{"formula": "Ni3Cu4", "sg": "#139", "xc": "r2SCAN", "remark": "metallic, and in good metals electrons carry most of the heat", "B/G": 2.54, "vl [km/s]": 5.54, "transverse elastic wave velocity vt [km/s]": 2.81, "average speed of sound [km/s]": 3.15, "T_Debye [K]": 422, "minimum lattice thermal conductivity [W m⁻¹ K⁻¹]": 1.3}
{"formula": "ordered Mg2.5Zn0.5Ag2", "sg": "#123", "xc": "r2SCAN", "remark": "metallic, and in good metals electrons carry most of the heat", "B/G": 2.06, "vl [km/s]": 4.42, "transverse elastic wave velocity vt [km/s]": 2.40, "average speed of sound [km/s]": 2.68, "T_Debye [K]": 305, "minimum lattice thermal conductivity [W m⁻¹ K⁻¹]": 0.75}
{"formula": "hexagonal Ga2S3", "xc": "r2SCAN", "B/G": 1.41, "vl [km/s]": 4.53, "transverse elastic wave velocity vt [km/s]": 2.74, "average speed of sound [km/s]": 3.03, "T_Debye [K]": 322, "minimum lattice thermal conductivity [W m⁻¹ K⁻¹]": 0.71}
{"formula": "NbNi4B2", "sg": "Cmmm", "xc": "r2SCAN", "remark": "metallic, and in good metals electrons carry most of the heat", "B/G": 2.04, "vl [km/s]": 7.16, "transverse elastic wave velocity vt [km/s]": 3.90, "average speed of sound [km/s]": 4.35, "T_Debye [K]": 604, "minimum lattice thermal conductivity [W m⁻¹ K⁻¹]": 1.8}
{"formula": "Ni2RhZn4", "sg": "I4/mmm", "xc": "r2SCAN", "remark": "metallic, and in good metals electrons carry most of the heat", "B/G": 2.59, "vl [km/s]": 5.15, "transverse elastic wave velocity vt [km/s]": 2.60, "average speed of sound [km/s]": 2.91, "T_Debye [K]": 364, "minimum lattice thermal conductivity [W m⁻¹ K⁻¹]": 1.0}
{"formula": "ScCuZn", "sg": "Amm2", "xc": "r2SCAN", "remark": "metallic, and in good metals electrons carry most of the heat", "B/G": 1.89, "vl [km/s]": 5.36, "transverse elastic wave velocity vt [km/s]": 2.98, "average speed of sound [km/s]": 3.32, "T_Debye [K]": 396, "minimum lattice thermal conductivity [W m⁻¹ K⁻¹]": 1.0}
{"formula": "CoTe", "sg": "#194", "xc": "r2SCAN", "remark": "metallic, and in good metals electrons carry most of the heat", "B/G": 1.81, "vl [km/s]": 4.12, "transverse elastic wave velocity vt [km/s]": 2.33, "average speed of sound [km/s]": 2.59, "T_Debye [K]": 290, "minimum lattice thermal conductivity [W m⁻¹ K⁻¹]": 0.69}
{"formula": "Sr2GaSnAs", "sg": "P21/m", "xc": "r2SCAN+rVV10", "B/G": 1.66, "vl [km/s]": 3.67, "transverse elastic wave velocity vt [km/s]": 2.12, "average speed of sound [km/s]": 2.36, "T_Debye [K]": 223, "minimum lattice thermal conductivity [W m⁻¹ K⁻¹]": 0.44}
{"formula": "VFe2B4", "sg": "Immm", "xc": "r2SCAN", "remark": "metallic, and in good metals electrons carry most of the heat", "B/G": 1.21, "vl [km/s]": 9.14, "transverse elastic wave velocity vt [km/s]": 5.74, "average speed of sound [km/s]": 6.32, "T_Debye [K]": 942, "minimum lattice thermal conductivity [W m⁻¹ K⁻¹]": 2.9}
{"formula": "Mg2Ni2Ge3", "sg": "#12", "xc": "r2SCAN", "remark": "metallic, and in good metals electrons carry most of the heat", "B/G": 2.35, "vl [km/s]": 5.16, "transverse elastic wave velocity vt [km/s]": 2.69, "average speed of sound [km/s]": 3.01, "T_Debye [K]": 361, "minimum lattice thermal conductivity [W m⁻¹ K⁻¹]": 0.95}
{"formula": "La2PdCu3Al4", "sg": "#115", "xc": "r2SCAN", "remark": "metallic, and in good metals electrons carry most of the heat", "B/G": 2.88, "vl [km/s]": 4.70, "transverse elastic wave velocity vt [km/s]": 2.29, "average speed of sound [km/s]": 2.57, "T_Debye [K]": 287, "minimum lattice thermal conductivity [W m⁻¹ K⁻¹]": 0.73}
{"formula": "MnCo2", "sg": "#63", "xc": "r2SCAN", "remark": "metallic, and in good metals electrons carry most of the heat", "B/G": 1.59, "vl [km/s]": 6.28, "transverse elastic wave velocity vt [km/s]": 3.68, "average speed of sound [km/s]": 4.08, "T_Debye [K]": 534, "minimum lattice thermal conductivity [W m⁻¹ K⁻¹]": 1.5}